{"formula": "α-Al2O3", "sg": "R-3c", "case": "Si on Al's site, net spin 1 μB at charge 0 and 0 μB at charge -1, in a metastable form at charge 0", "xc": "hybrid DFT (HSE06)", "remark": "it has rearranged away from the named sites; one charge is never the lowest (negative U)", "generalised configuration coordinate offset ΔQ between the 0 and -1 charge states [amu^½ Å]": 1.85, "max. atomic displacement, 0/-1 [angstrom]": 0.17}
{"formula": "β-trisilicon tetranitride", "case": "H(i)–Ge(Si) complex, net spin moment: 1 μB for charge 0, 0 μB for charge -1", "xc": "DD-r2SCAN", "remark": "it has rearranged away from the named sites; one charge is never the lowest (negative U)", "generalised configuration coordinate offset ΔQ between the 0 and -1 charge states [amu^½ Å]": 2.55, "max. atomic displacement, 0/-1 [angstrom]": 0.28}
{"formula": "α-quartz SiO2", "sg": "P3221", "case": "Al on Si's site next to C on Si's site, net spin 2 μB at charge +1 and 1 μB at charge 0", "xc": "HISS", "generalised configuration coordinate offset ΔQ between the +1 and 0 charge states [amu^½ Å]": 2.25, "max. atomic displacement, +1/0 [angstrom]": 0.20}
{"formula": "rutile (titanium(IV) oxide)", "case": "point defect F(O), net spin moment: 0 μB for charge +1, 1 μB for charge 0", "xc": "HISS", "remark": "depends on the cell's size", "generalised configuration coordinate offset ΔQ between the +1 and 0 charge states [amu^½ Å]": 1.91, "max. atomic displacement, +1/0 [angstrom]": 0.13}
{"formula": "monoclinic HfO2", "sg": "P21/c", "case": "Sc on Hf's site next to interstitial Cu, net spin 0 μB at charge 0 and 1 μB at charge -1, in a metastable form at charge 0", "xc": "HISS", "remark": "one charge is never the lowest (negative U)", "generalised configuration coordinate offset ΔQ between the 0 and -1 charge states [amu^½ Å]": 3.16, "max. atomic displacement, 0/-1 [angstrom]": 0.19}
{"formula": "4H-carborundum", "case": "C(i)–S(C) complex, at a hexagonal (h) C lattice site, total spin moment 0 μB in the 0 charge state and 1 μB in the -1 charge state", "xc": "hybrid DFT (HSE06)", "remark": "it has rearranged away from the named sites", "generalised configuration coordinate offset ΔQ between the 0 and -1 charge states [amu^½ Å]": 1.08, "max. atomic displacement, 0/-1 [angstrom]": 0.13}
{"formula": "zinc-blende boron nitride", "case": "point defect C(B), net spin moment: 1 μB for charge 0, 0 μB for charge -1", "xc": "HISS", "remark": "one charge is never the lowest (negative U)", "generalised configuration coordinate offset ΔQ between the 0 and -1 charge states [amu^½ Å]": 2.29, "max. atomic displacement, 0/-1 [angstrom]": 0.52}
{"formula": "beta-Ga2O3", "sg": "C2/m", "case": "Ca on Ga's site next to a vacancy of O, on the O site with 3 Ga neighbours at a mean 1.91 Å and the Ga site with 6 O neighbours at a mean 2.00 Å, net spin 1 μB at charge 0 and 0 μB at charge -1, in a metastable form at charge -1", "xc": "DFT (r2SCAN)", "remark": "one charge is never the lowest (negative U)", "generalised configuration coordinate offset ΔQ between the 0 and -1 charge states [amu^½ Å]": 4.29, "max. atomic displacement, 0/-1 [angstrom]": 0.33}
{"formula": "c-elemental silicon", "case": "Pt(Si)–As(Si) complex, net spin moment: 0 μB for charge +1, 1 μB for charge 0", "xc": "DFT (r2SCAN)", "generalised configuration coordinate offset ΔQ between the +1 and 0 charge states [amu^½ Å]": 1.50, "max. atomic displacement, +1/0 [angstrom]": 0.10}
{"formula": "wurtzite ZnO", "sg": "P63mc", "case": "P on O's site, net spin 1 μB at charge 0 and 0 μB at charge -1", "xc": "hybrid DFT (HSE06)", "generalised configuration coordinate offset ΔQ between the 0 and -1 charge states [amu^½ Å]": 2.56, "max. atomic displacement, 0/-1 [angstrom]": 0.13}
{"formula": "monoclinic zirconium(IV) oxide", "case": "point defect Au(Zr), total magnetic moment 1 μB for q = -2 and 0 μB for q = -3, metastable configuration at q = -3", "xc": "DD-r2SCAN", "generalised configuration coordinate offset ΔQ between the -2 and -3 charge states [amu^½ Å]": 4.73, "max. atomic displacement, -2/-3 [angstrom]": 0.40}
{"formula": "zinc-blende ZnTe", "case": "point defect Sn(Zn), net spin moment: 0 μB for charge +2, 1 μB for charge +1", "xc": "hybrid DFT (HSE06)", "generalised configuration coordinate offset ΔQ between the +2 and +1 charge states [amu^½ Å]": 3.28, "max. atomic displacement, +2/+1 [angstrom]": 0.12}
{"formula": "wurtzite GaN", "sg": "P63mc", "case": "P on N's site next to a vacancy of Ga, net spin 1 μB at charge 0 and 0 μB at charge -1", "xc": "DD-r2SCAN", "remark": "the same atoms are lower as another defect; it has rearranged away from the named sites", "generalised configuration coordinate offset ΔQ between the 0 and -1 charge states [amu^½ Å]": 9.84, "max. atomic displacement, 0/-1 [angstrom]": 1.16}
{"formula": "wurtzite aluminium nitride", "sg": "P6_3mc, hexagonal", "case": "V(Al)–Sc(Al) complex, net spin moment: 3 μB for charge 0, 2 μB for charge -1", "xc": "DD-r2SCAN", "remark": "the spin is unsure", "generalised configuration coordinate offset ΔQ between the 0 and -1 charge states [amu^½ Å]": 1.78, "max. atomic displacement, 0/-1 [angstrom]": 0.17}
{"formula": "sinoite (disilicon dinitride oxide)", "case": "point defect C(N), net spin moment: 0 μB for charge +1, 1 μB for charge 0", "xc": "hybrid DFT (HSE06)", "generalised configuration coordinate offset ΔQ between the +1 and 0 charge states [amu^½ Å]": 1.24, "max. atomic displacement, +1/0 [angstrom]": 0.16}
{"formula": "hafnon (hafnium(IV) silicate)", "case": "point defect Ni(Hf), net spin moment: 3 μB for charge -1, 2 μB for charge -2", "xc": "DD-r2SCAN", "generalised configuration coordinate offset ΔQ between the -1 and -2 charge states [amu^½ Å]": 1.52, "max. atomic displacement, -1/-2 [angstrom]": 0.10}